Calculated properties

Calculations on SrCa3Li2 [P4mm] (on the lattice of SrCa3Zn2) with r²SCAN yield a c-axis resistivity scaling figure of merit (ρ0λ) of 17.33 10⁻¹⁶ Ω m².

With PBEsol, we obtain for RhAu2Zn3 [P4/mmm] (lattice fixed to that of RhNi2Zn3) a c-axis resistivity scaling figure of merit (ρ0λ) of 10.08 10⁻¹⁶ Ω m².